Zr₂V₃Ru (P6₃/mmc, No. 194) by DFT-r2SCAN => highest mode slope 3.3 cm-1/GPa, highest mode Gruneisen parameter 1.65, bulk modulus 161 GPa
La2P4O13 (C2/c) by DFT-r2SCAN => vibrational free energy (50 K) 92 meV/atom, vibrational free energy (100 K) 91 meV/atom, vibrational free energy (200 K) 82 meV/atom, vibrational free energy (298 K) 67 meV/atom, vibrational free energy (600 K) -10 meV/atom, vibrational free energy (1000 K) -163 meV/atom
Hg₂GeSiAs₄ (I4̄, No. 82) by r2SCAN+rVV10 (remark: without LO-TO splitting) => top optical phonon 373 cm⁻¹
C₄H₇ON (P1̄, No. 2) by r2SCAN+rVV10 (remark: without LO-TO splitting) => top optical phonon 3281 cm⁻¹